At the SevenNet-0 (machine-learned potential) level, the (0001) surface of hcp Ag (P63/mmc) (19.1 Å film) shows a surface energy per unit area of 0.72 J/m2. Experimentally, Ag (Fm-3m) has a mean surface energy of 1.14 J/m² (crystal-vapour).
At the r²SCAN level, the (100) face of CoFe2Mn2 (C2/m, No. 12) (11.5 Å thick film) (remark: doubtful: it includes the strain energy of another functional's geometry) shows a surface energy per unit area of 1.94 J/m2.
At the SevenNet-l3i5 (machine-learned potential) level, the (110) surface of MgO (Fm-3m) (7.5 Å film) shows a surface energy per unit area of 2.08 J/m2. In the lab, MgO (Fm-3m) shows a mean surface energy of 1 J/m² (298 K).
According to WC, the (110) face of Ge4ScTa (F222, No. 22) (8.8 Å thick film) (remark: doubtful: it includes the strain energy of another functional's geometry) has a surface energy per unit area of 1.58 J/m2.